short-circuited Ru(0001)/Hf0.5Zr0.5O2(111)/Ru(0001) capacitor with a polar Pca2_1 film, 6 cation planes thick, ordered alloy, hcp Ru strained to fit the film, abrupt single-domain model, polarization counted from cubic fluorite, with Al in place of the metal of the electrode's first plane at its top interface, polarized away from the top interface, at the interface that the polarization points away from | r2SCAN+rVV10 (remark: not checked against measurements) | area-normalised count of contacts from film oxygen to electrode aluminum 8.8 per nm² | d_min(O_film–Al_electrode) 1.76 Å | average length of interfacial contacts between O atoms of the film and Al atoms of the electrode 1.86 Å | area-normalised count of contacts from film hafnium to electrode aluminum 11.0 per nm² | d_min(Hf_film–Al_electrode) 2.97 Å | average length of interfacial contacts between Hf atoms of the film and Al atoms of the electrode 3.28 Å